Q: What does PBEsol give for La6SeSO6 in R3?
A: The mixing energy relative to La3SO3 and La3SeO3 in the R-3 structure is 2.645 meV per atom.

Q: What does r2SCAN give for Bi substituting for Cd in Cd2HgO3 in R-3m (1 in 8)?
A: The cell parameter a is 3.456 Å, the c-axis length is 27.15 Å, the mean dopant-site bond length (CN = 6) is 2.374 Å and the relative change in mean atomic volume is 3.335 %.

Task: estimate the r²SCAN+rVV10 result for the (100) surface of LaFe2PN in Cmcm (7.5 Å film).
Answer: N(E) within ~0.2 eV of E_F 0.819 states/eV per atom

Q: What does PBEsol give for a (11-20)-oriented slab of Pt2NiAg intermetallic (≈8 Å thick, Ag → Zn substitution at the outermost Ag sites)?
A: The ⟨d_NN⟩ is 2.543 Å, the distance between the outermost atomic planes is 6.692 Å and the nearest-neighbour separation between a substitutional atom and the host film is 2.608 Å.